Simulation summary

NbWS$_2$Se$_2$ [P$\bar{6}$m2], under uniaxial strain of +3% in the [0001] direction, other dimensions fixed by PBE+D3(BJ) => mean distance to the nearest neighbour 2.505 Å, shortest distance from Nb to its first shell of neighbours 2.573 Å, longest distance from Nb to its first shell of neighbours 2.573 Å
cadmium pyroantimonate [Fd$\bar{3}$m], under uniaxial strain of +3% in the [001] direction, other dimensions fixed by DFT-PBEsol => mean distance to the nearest neighbour 2.067 Å, shortest distance from Cd to its first shell of neighbours 2.258 Å, longest distance from Cd to its first shell of neighbours 2.258 Å
Ag2CuAl2 [Immm], +1% biaxial strain in the (001) plane, other dimensions held by DFT-PBE => mean distance to the nearest neighbour 2.679 Å, shortest distance from Al to its first shell of neighbours 2.619 Å, longest distance from Al to its first shell of neighbours 3.011 Å
lithium metagermanate [Cmc2$_1$], (001) plane strained biaxially by -2.4%, remaining dimensions unchanged by DFT-PBEsol => mean distance to the nearest neighbour 1.789 Å, shortest distance from Li to its first shell of neighbours 1.883 Å, longest distance from Li to its first shell of neighbours 2.053 Å
Mn2AlSb [P21], +2% uniaxial strain along [001], other dimensions held by DFT-PBE => mean distance to the nearest neighbour 2.555 Å, shortest distance from Al to its first shell of neighbours 2.534 Å, longest distance from Al to its first shell of neighbours 3.153 Å
TaScSe2Te2 [No. 156], at the lattice parameters of ScTaS2Te2 by PBE+D3(BJ) => mean distance to the nearest neighbour 2.682 Å, mean distance from the Se site to its 3 nearest neighbours 2.571 Å
V$_6$CoNi [Pm$\bar{3}$], under uniaxial strain of +3% in the [001] direction, other dimensions fixed by DFT-PBEsol => mean distance to the nearest neighbour 2.377 Å, shortest distance from Ni to its first shell of neighbours 2.576 Å, longest distance from Ni to its first shell of neighbours 2.634 Å
Fe2CoNi [Pmmm], +3% biaxial strain in the (100) plane, other dimensions held by DFT-PBEsol => mean distance to the nearest neighbour 2.480 Å, shortest distance from Ni to its first shell of neighbours 2.480 Å, longest distance from Ni to its first shell of neighbours 2.572 Å
palmierite-type Ba$_3$Nb$_2$O$_8$, shear strain of +1.8% between the [0001] and [1$\bar{1}$00] directions by DFT-PBEsol => mean distance to the nearest neighbour 2.025 Å, shortest distance from O to its first shell of neighbours 1.835 Å, longest distance from O to its first shell of neighbours 1.851 Å
Sr2N [R-3m], +2.4% uniaxial strain along [0001], other dimensions held by DFT-PBEsol => mean distance to the nearest neighbour 2.580 Å, shortest distance from Sr to its first shell of neighbours 2.580 Å, longest distance from Sr to its first shell of neighbours 2.580 Å
ordered In$_{0.5}$Al$_{0.5}$As$_{0.5}$Sb$_{0.5}$ [Pmm2], lattice fixed to that of InAlPSb by DFT-PBEsol => mean distance to the nearest neighbour 2.700 Å, mean distance from the As site to its 4 nearest neighbours 2.674 Å
YBiAl$_2$O$_6$ [P$\bar{3}$m1], lattice fixed to that of LaBiAl$_2$O$_6$ by DFT-r2SCAN => mean distance to the nearest neighbour 1.974 Å, mean distance from the Y site to its 6 nearest neighbours 2.317 Å
Al$_8$C$_4$S$_3$O [R3m], (0001) plane strained biaxially by +1.5%, remaining dimensions unchanged by DFT-PBEsol => mean distance to the nearest neighbour 2.007 Å, shortest distance from Al to its first shell of neighbours 1.890 Å, longest distance from Al to its first shell of neighbours 2.022 Å
potassium metaniobate [Amm2], shear strain of +3% between the [001] and [010] directions by DFT-PBE => mean distance to the nearest neighbour 2.074 Å, shortest distance from K to its first shell of neighbours 2.765 Å, longest distance from K to its first shell of neighbours 3.059 Å
TaNiAl$_2$ [I4/mmm], lattice fixed to that of TaNiGa$_2$ by DFT-PBEsol => mean distance to the nearest neighbour 2.692 Å, mean distance from the Al site to its 12 nearest neighbours 2.738 Å
ordered NbMoS$_{0.5}$Se$_{3.5}$ [P3m1], (0001) plane strained biaxially by +1%, remaining dimensions unchanged by PBE+D3(BJ) => mean distance to the nearest neighbour 2.546 Å, shortest distance from Mo to its first shell of neighbours 2.545 Å, longest distance from Mo to its first shell of neighbours 2.547 Å